{"formula": "AgNa3SSb4Se7", "sg": "Cm", "xc": "DFT-PBEsol", "mean distance from Ag to its 6 nearest neighbours [Å]": 2.911, "mean distance from Na to its 6 nearest neighbours [Å]": 2.951}
{"formula": "K4NaAgCl6", "sg": "Cmmm", "xc": "DFT-PBE", "mean distance from Ag to its 6 nearest neighbours [Å]": 2.980}
{"formula": "AgCdCu", "sg": "Cmcm", "xc": "DFT-PBE", "mean distance from Ag to its 6 nearest neighbours [Å]": 2.696}
{"formula": "AgBi2I8Li", "sg": "C2/m", "xc": "DFT-r2SCAN", "mean distance from Ag to its 6 nearest neighbours [Å]": 3.089, "mean distance from Li to its 6 nearest neighbours [Å]": 3.039}